DFT results

Within transition-state theory on optB88-vdW//r2SCAN+rVV10, the reaction [C5H7O2]* + MoO2Cl2 → Cl* + [C5H7O2]MoO2Cl* at a full inhibitor layer of acetylacetone (enol) (bound by Hacac → C5H7O2* + ½ H2; 3.3 per nm²) on Mo(110) (clean surface) (1.54 nm² supercell, gas pressure 10 Pa) (remark: not checked against measurements; an unconfirmed saddle; the adsorbed precursor is ionized, so this holds only at about one per cell; with estimated vibrations) is found to have a log10(k/s⁻¹) from the adsorbed state at 400 °C of -0.1.

The reaction MoOCl4 → MoOCl3* + Cl* on m-ZrO2(-111) hydroxylated with 4.5 bridging OH nm⁻² (1.33 nm² supercell, gas pressure 10 Pa) was studied in transition-state theory on rev-vdW-DF2//r2SCAN+rVV10 (remark: this method missed its lab check on sticking probabilities; includes a rearrangement of the surface; with estimated vibrations), where its log10(k/s⁻¹) from the adsorbed state at 250 °C equals 6.2.

The reaction O-H* + Hf(MeCp)2Me(OMe) → O-Hf(MeCp)2Me* + MeOH (Hf(MeCp)2Me(OMe) = methoxo(methyl)bis(methylcyclopentadienyl)hafnium) on amorphous Al2O3 with 7.2 OH/nm² (2.22 nm² supercell, gas pressure 10 Pa) was studied in transition-state theory on rev-vdW-DF2//r2SCAN+rVV10 (remark: this method missed its lab check on sticking probabilities; a lower path may exist; includes a rearrangement of the surface; one patch of a glass that a learned potential made; the slab has a lower form; with estimated vibrations), where its log10(k/s⁻¹) from the adsorbed state at 250 °C equals 8.3.

Within transition-state theory on optB88-vdW//r2SCAN+rVV10, the reaction HfCl4 → HfCl3* + Cl* at a full inhibitor layer of HCOOH (bound by HCOOH → CHO2* + ½ H2; 7.6 per nm²) on Ru(0001) (clean surface) (1.57 nm² supercell, gas pressure 10 Pa) (remark: not checked against measurements; from a constrained structure, not a true saddle; the inhibitors move aside, over an unknown barrier; with estimated vibrations) is found to have a log10(k/s⁻¹) from the adsorbed state at 250 °C of 1.8.

Within transition-state theory on optB88-vdW//r2SCAN+rVV10, the reaction Zr(NMe2)4 → C8H23N4Zr* + H* (by C-H scission, with the H going to the surface's N; Zr(NMe2)4 = tetrakis(dimethylamido)zirconium) on clean TiN(100) (1.16 nm² supercell, gas pressure 10 Pa) (remark: r2SCAN+rVV10 missed its lab check on sticking probabilities; with estimated vibrations) is found to have a log10(k/s⁻¹) from the adsorbed state at 250 °C of 0.1.

Within transition-state theory on HSE06-D3(BJ)//r2SCAN+rVV10, the reaction O-H* + RuCpEt(CO)2 → O-RuEt(CO)2* + CpH (RuCpEt(CO)2 = dicarbonyl(cyclopentadienyl)(ethyl)ruthenium) on amorphous SiO2 with 4.1 OH/nm² (1.45 nm² supercell, gas pressure 10 Pa) (remark: r2SCAN+rVV10 missed its lab check on sticking probabilities; one patch of a glass that a learned potential made; the adsorbed and transition states count from slightly different forms of the surface; the reference surface relaxed to a lower form; the slab has a lower form; with estimated vibrations) is found to have a log10(k/s⁻¹) from the adsorbed state at 250 °C of -0.9.

The reaction N-H* + MoO2Cl2 → N-MoO2Cl* + HCl at a full inhibitor layer of butylamine (bound by BuNH2 → C4H11N*; 1.7 per nm²) on amorphous Si3N4, surface groups: 4.3 NH2/nm² + 4.3 NH/nm² (1.16 nm² supercell, gas pressure 10 Pa) was studied in transition-state theory on rev-vdW-DF2//r2SCAN+rVV10 (remark: not checked against measurements; an unconfirmed saddle; its edge-sharing tetrahedra may be unusually reactive; one patch of a glass that a learned potential made; the slab has a lower form; with estimated vibrations), where its log10(k/s⁻¹) from the adsorbed state at 400 °C equals 8.8.

Within transition-state theory on rev-vdW-DF2//r2SCAN+rVV10, the reaction Hf(NMe2)4 → Hf(NMe2)3* + NMe2* (Hf(NMe2)4 = tetrakis(dimethylamido)hafnium) at a full inhibitor layer of hexanethiol (bound by HexSH → C6H13S* + ½ H2; 6.1 per nm²) on Cu(111) (clean surface) (1.48 nm² supercell, gas pressure 10 Pa) (remark: not checked against measurements; a surface atom is drawn up, over an unknown barrier; from a constrained structure, not a true saddle; its electronic state is in doubt; with estimated vibrations) is found to have a log10(k/s⁻¹) from the adsorbed state at 250 °C of -25.9.